First-principles data

formula  space group  case  method  remark  result  experiment
B2 PdCu  -  neutral copper vacancy (V$_{\mathrm{Cu}}$), supercell size: 32 atoms, chemical potential limit: Cu-rich  r2SCAN  -  formation energy E$_f$ 1.44 eV  -
rock-salt lead selenide (110)  #225  6.6 Å thick  r2SCAN  -  γ$_{surf}$ 0.60 J m-2  -
Co3ZnSi5  P3m1  (11-20) surface, 5.7 Å film  PBE  -  mean density of states in a window of roughly ±0.2 eV centred on E$_F$ 0.595 states/eV per atom  -
2H-WSe2  P63/mmc  Bi substituting for W, 1 in 8  PBE+D3(BJ)  doubtful  total spin magnetic moment of the cell 0.222 Bohr magnetons; largest local spin magnetic moment μ$_{spin}$ 0.035 Bohr magnetons  -
monoclinic Ge$_2$SiN$_4$  #9  germanium-site indium (In$_{\mathrm{Ge}}$) (site 1 of 2), substituted fraction x = 1/8  LDA  doubtful: it includes the strain energy of another functional's geometry  substitutional energy 2.82 eV  -
Ta2AsP  Pc  -  PET-OMAD-S (machine-learned potential)  -  V/N 16.3 Å³/atom  -
orthorhombic LaTiSi$_2$ (100)  #31  7.5 Å thick  PET-MAD-S 1.6 (machine-learned potential)  -  γ$_{surf}$ 1.17 J m-2  -
tetragonal GeSiO$_4$  #113  neutral silicon vacancy (V$_{\mathrm{Si}}$), periodic cell with 24 atoms  vdW-DF-C09  doubtful: the moment doesn't fit the electron count, so bands are partly filled on this k-mesh  total spin magnetic moment of the cell 3.632 Bohr magnetons; largest local spin magnetic moment μ$_{spin}$ 0.572 Bohr magnetons  -
beta-cristobalite SiO2  I-42d  (110) surface, 10.7 Å film  revPBE+D3(BJ)  doubtful: it includes the strain energy of another functional's geometry  γ$_{surf}$ 1.94 J m-2  SiO2 (phase not stated): mean surface energy = 0.287 J/m²
trigonal ZrSeTe  #156  -  PW91  -  mean density of states in a window of roughly ±0.2 eV centred on E$_F$ 0.260 states/eV per atom; mean Fermi velocity ⟨v$_F$⟩ 4.340 10⁵ m/s  -
pyrite-type PtSb2  Pa-3  Ga substituting for Sb, 1 in 32  r2SCAN  -  mean density of states in a window of roughly ±0.4 eV centred on E$_F$ 0.198 states/eV per atom  -
trigonal NbGaC$_2$  #164  -  PBEsol  -  unit cell dimension a 3.531 Å; c 9.508 Å; mass density 6.037 g/cc; average nearest-neighbor distance 2.055 Å; smallest interatomic separation 2.052 Å  -
CdZnO2  P3m1  N substituting for O (next to 3 Cd and 1 Zn), under -2.4% of biaxial strain in the (0001) plane (on the ordered crystal's own axes), 12.5% N  PBE  doubtful  total spin magnetic moment of the cell 1.031 Bohr magnetons; largest local spin magnetic moment μ$_{spin}$ 0.665 Bohr magnetons  -
tetragonal In$_5$As$_4$Sb (100)  #119  4.4 Å thick  LDA  -  IP 4.97 eV  -
C14 Mg$_2$Y  -  neutral magnesium vacancy (V$_{\mathrm{Mg}}$) (site 1 of 2), supercell size: 36 atoms, chemical potential limit: Y-rich  MACE-MPA-0 (machine-learned potential)  -  formation energy E$_f$ 1.23 eV  -
trigonal CdSnSb$_2$  #156  neutral antimony vacancy (V$_{\mathrm{Sb}}$) (next to 3 Cd and 1 Sn), periodic cell with 36 atoms  PBEsol  -  mean density of states in a window of roughly ±0.4 eV centred on E$_F$ 0.259 states/eV per atom  -